Computed values

Q: What does vdW-DF-cx give for NaLa2FeO6 [R-3] (+2% biaxial strain in the (11-20) plane)?
A: The magnetic moment is 0.30 μB/atom.